{"formula": "In3GaP4", "sg": "No. 160", "xc": "r²SCAN", "remark": "doubtful: it includes the strain energy of another functional's geometry", "ΔEf [eV atom⁻¹]": -0.4}
{"formula": "WCoCu", "sg": "P3112", "xc": "MACE-MPA-0 (machine-learned potential)", "volume [Å³ per atom]": 13}
{"formula": "RbAg4In6", "sg": "No. 187", "xc": "SevenNet-l3i5 (machine-learned potential)", "C44 [GPa]": 9.08, "Poisson's ratio νH in the Hill approximation": 0.410, "vL (polycrystal) [km/s]": 2.581, "vt (polycrystal) [km/s]": 1.009, "Debye temperature from elastic wave velocities [K]": 115.8}
{"formula": "SnGe7", "sg": "No. 25", "xc": "PBE", "remark": "doubtful", "DOS near EF (about ±0.2 eV) [states/eV per atom]": 0.045}
{"formula": "AlB3N4", "sg": "Pmm2", "xc": "PBE+D3(BJ)", "volume [Å³ per atom]": 10}
{"formula": "TiSi3C4", "sg": "No. 156", "xc": "PBEsol", "calculated minimum direct energy gap [eV]": 1.319}
{"formula": "Zn2N", "sg": "No. 166", "xc": "r2SCAN+D3(BJ)", "remark": "doubtful: it includes the strain energy of another functional's geometry", "ΔEf [eV atom⁻¹]": 0.3}
{"formula": "Nb2O5", "sg": "No. 59", "xc": "PBEsol", "remark": "doubtful: it includes the strain energy of another functional's geometry", "ΔE (vs. I4/mmm phase) [meV per atom]": -131.1}
{"formula": "SnWO5", "sg": "No. 38", "case": "+2% (010) biaxial strain", "xc": "PBEsol", "a-axis length [Å]": 3.884, "unit cell dimension b [Å]": 3.753, "c [Å]": 13.82, "mass per unit volume [g/cc]": 6.305, "mean distance to the closest neighbouring atom [Å]": 1.913, "distance from oxygen to the closest atom in its first coordination shell [Å]": 1.779}
{"formula": "TiSiC2", "sg": "No. 156", "case": "+0.8% (11-20) biaxial strain", "xc": "PBEsol", "strain along the (11-20) plane normal [%]": -0.595}
{"formula": "Li4RuCo3O8", "sg": "No. 166", "xc": "PBE", "volume [Å³ per atom]": 9}
{"formula": "RhCoAl2", "sg": "No. 123", "case": "uniaxial [100] strain of +1.5%", "xc": "LDA", "DOS near EF (about ±0.2 eV) [states/eV per atom]": 0.404, "average Fermi velocity [10⁵ m/s]": 3.642}